Simulation summary

crystal	symmetry	method	remark	net magnetic moment μ [μB/atom]
Cs2TeO3	P321	r²SCAN+rVV10	-	0.00
tetragonal LiSrN	P4/nmm, no. 129	r²SCAN+rVV10	-	0.00
rhombohedral NaGeI3	R3c, no. 161	r²SCAN+rVV10	-	0.00
hexagonal Hf3AsSe3	P6_3/m, no. 176	DFT (PBEsol)	-	0.00
cubic HoAg2Ga	F-43m, no. 216	DFT (r2SCAN)	4f moments left out	0.00
Li2Cu3Be	R-3m	DFT (r2SCAN)	-	0.00
Cu2P2SeS	P21	DFT (r2SCAN)	-	0.00
tetragonal Zr2TiNbSb2	P-4m2, no. 115	DFT (PBEsol)	-	0.00
cubic SnPo	Fm-3m, no. 225	r²SCAN+rVV10	-	0.00
rhombohedral CsAu2Tl	R-3m, no. 166	r²SCAN+rVV10	-	0.00
tetragonal CaZn2Si2	I4/mmm, no. 139	DFT (PBE)	-	0.00
orthorhombic YSeS	Cmcm, no. 63	r²SCAN+rVV10	-	0.00
Hf6PtAl2	P-62m	DFT (r2SCAN)	-	0.00
rhombohedral Na5Sr4Ta7O24	R3, no. 146	DFT (r2SCAN)	-	0.00
La3PH4S	I4mm	DFT (r2SCAN)	-	0.00
cubic IrSi2	Fm-3m, no. 225	DFT (r2SCAN)	-	0.00